DFT results

Cs6OS2 [P-3m1]
functional: PBEsol
lowest ω$_{opt}$(Γ) (< 0 if imaginary): -30.93 cm-1
average ε$_{∞}$: 4.401
static refractive index n(0) averaged over directions: 2.098
birefringence (n$_{e}$ − n$_{o}$): 0.012

MoNb$_{3}$C$_{2}$N$_{2}$ [No. 156]
functional: SevenNet-0 (machine-learned potential)
lowest ω$_{opt}$(Γ) (< 0 if imaginary): 87.02 cm-1

InBNP [No. 160]
functional: PBEsol
lowest ω$_{opt}$(Γ) (< 0 if imaginary): 139.9 cm-1

intermetallic SrScAu$_{2}$Ga$_{2}$ [No. 164]
functional: PBEsol
lowest ω$_{opt}$(Γ) (< 0 if imaginary): 64.15 cm-1

zirconium titanium platinum oxide ZrTi$_{2}$PtO [No. 140]
functional: SevenNet-l3i5 (machine-learned potential)
lowest ω$_{opt}$(Γ) (< 0 if imaginary): -30.91 cm-1

intermetallic Cd$_{4}$Co [No. 87]
functional: HSE06
lowest ω$_{opt}$(Γ) (< 0 if imaginary): 59.79 cm-1

In$_{2}$Ga$_{2}$AsP$_{3}$ [No. 156]
functional: PBEsol
lowest ω$_{opt}$(Γ) (< 0 if imaginary): 40.84 cm-1

TiZr$_{2}$S$_{2}$Se$_{4}$ [No. 12], +2.25% (010) biaxial strain
functional: r²SCAN+D3(BJ)
lowest ω$_{opt}$(Γ) (< 0 if imaginary): -53.68 cm-1

intermetallic Mg$_{2}$ScPd$_{2}$ [No. 12], +1.6% axial strain along [001] at fixed cross-section
functional: PET-OMAD-S (machine-learned potential)
lowest ω$_{opt}$(Γ) (< 0 if imaginary): 77.40 cm-1

intermetallic MgScPdSn [No. 216]
functional: HSE06
lowest ω$_{opt}$(Γ) (< 0 if imaginary): 12.41 cm-1

Ag$_{6}$AsPS$_{8}$ [No. 6], -2.4% uniaxial strain parallel to [100]
functional: HSE06
lowest ω$_{opt}$(Γ) (< 0 if imaginary): 27.17 cm-1

potassium lanthanum niobium oxide KLa$_{2}$NbO$_{6}$ [No. 12], -2% (001) biaxial strain
functional: PET-MAD-S 1.6 (machine-learned potential)
lowest ω$_{opt}$(Γ) (< 0 if imaginary): 96.97 cm-1

zinc metastannate [No. 12]
functional: rVV10
lowest ω$_{opt}$(Γ) (< 0 if imaginary): 95.60 cm-1

Ta4Mo3 [I4/mmm]
functional: PBEsol
lowest ω$_{opt}$(Γ) (< 0 if imaginary): 53.24 cm-1

magnesium lanthanum hafnium oxide MgLa$_{2}$HfO$_{6}$ [No. 148], same cell size and shape as MgLa$_{2}$GeO$_{6}$
functional: r²SCAN
lowest ω$_{opt}$(Γ) (< 0 if imaginary): -62.35 cm-1
average ε$_{∞}$: 4.510
static refractive index n(0) averaged over directions: 2.124
birefringence (n$_{e}$ − n$_{o}$): -0.086

bismuth aluminum gallium oxide Bi$_{4}$Al$_{3}$GaO$_{12}$ [No. 2]
functional: r²SCAN
lowest ω$_{opt}$(Γ) (< 0 if imaginary): -39.11 cm-1